DFT results

NaOH·H$_2$O in Pbca, No. 61, electrons | r2SCAN+SOC | Seebeck coefficient at 300 K and a carrier concentration of 1e+18 cm⁻³: -404 μV/K | Seebeck coefficient at 300 K and a carrier concentration of 1e+19 cm⁻³: -213 μV/K | Seebeck coefficient at 300 K and a carrier concentration of 1e+20 cm⁻³: -68 μV/K
ordered AlAs$_{0.5}$P$_{0.5}$ in I$\bar{4}$2d, No. 122, T = 300 K | DFT-r2SCAN | upper cut-off frequency enclosing 50% of the integrated spectral thermal conductivity κ(ω): 64 cm-1 | upper cut-off frequency enclosing 90% of the integrated spectral thermal conductivity κ(ω): 145 cm-1